[GGA-PBEsol] HfZr in R-3m, #166, neutral antisite Hf on the Zr sublattice (Hf_Zr), 32-atom simulation cell: density of states within about 0.4 eV of the Fermi level = 1.406 states/eV per atom
[GFN1-xTB (tight binding)] cubic diamond (carbon), O at a substitutional site (O_C), 1 out of 54: calculated widest gap near the Fermi level = 2.464 eV, calculated gap between filled and empty levels = 0.848 eV; vs observed: undoped C (diamond, Fd-3m): band gap = 5.5 eV (298 K)
[GGA-PBEsol] IrO2 in P42/mnm: energy of formation = -0.88 eV/atom; vs observed: formation enthalpy = -242 kJ/mol (tetragonal)
[GGA-PBEsol] LiMg7 in P-6m2, Zr substituting for Li, 16.7% Zr (remark: doubtful: differences from other cells or methods may come from unequal k-meshes, smearings or other settings): density of states within about 0.4 eV of the Fermi level = 0.460 states/eV per atom
[PET-OMat-S (machine-learned potential)] In2GaN3 in P3m1, #156, (11-20) slab, 5.1 Å thin film: surface energy = 1.32 J/m2
[LDA] wurtzite beryllia in P6_3mc, #186, (10-10) slab, 7.0 Å thin film: ionization energy = 7.39 eV
[GGA-PBE] HfWN2 in P-6m2, #187, (11-20) slab, 7.4 Å thin film: surface energy = 2.33 J/m2
[GGA-PBEsol] Zn2SSe in P3m1, #156: lattice constant a = 3.881 Å, lattice constant c = 19.07 Å